DFT results

Q: What does r²SCAN+rVV10 give for PdAgSb6 (space group C2/m, No. 12)?
A: The ρλ along the worst axis is 27.0 ×10⁻¹⁶ Ω m².

Task: estimate the r2SCAN result for CuTi6N4 (space group Cmcm).
Answer: ρλ along the worst axis 25.6 ×10⁻¹⁶ Ω m²

Q: What does r2SCAN give for ScNbSi2 (space group P2/c, No. 13)?
A: The ρλ along the worst axis is 32.6 ×10⁻¹⁶ Ω m².

Q: What does r2SCAN give for NiAsTe (space group P2_1/c, No. 14)?
A: The ρλ along the worst axis is 21.3 ×10⁻¹⁶ Ω m².

Task: estimate the r2SCAN result for Pd3Pt3Cu2 (space group Pmmm, No. 47).
Answer: ρλ along the worst axis 7.15 ×10⁻¹⁶ Ω m²

Task: estimate the r2SCAN result for YRh4Ge2 (space group Pnma, No. 62).
Answer: ρλ along the worst axis 57.3 ×10⁻¹⁶ Ω m²

Q: What does r2SCAN give for YCuAuGe2 (space group I-4m2, No. 119)?
A: The ρλ along the worst axis is 22.4 ×10⁻¹⁶ Ω m².

Task: estimate the r2SCAN result for Sr2Pd3GeSb4 (space group P-4m2).
Answer: ρλ along the worst axis 91.7 ×10⁻¹⁶ Ω m²

Task: estimate the r2SCAN result for VRhPt2 (space group Amm2, No. 38).
Answer: ρλ along the worst axis 19.4 ×10⁻¹⁶ Ω m² and spin polarization P of the electric current 42 %

Q: What does r2SCAN give for Zr3Ni3Zn (space group Cmcm, No. 63)?
A: The ρλ along the worst axis is 25.7 ×10⁻¹⁶ Ω m².

Q: What does r2SCAN give for Ba2Au4SnGe3 (space group P-4m2, No. 115)?
A: The ρλ along the worst axis is 30.9 ×10⁻¹⁶ Ω m².

Q: What does r2SCAN give for ZnIn4Sn (space group P21/c)?
A: The ρλ along the worst axis is 18.3 ×10⁻¹⁶ Ω m².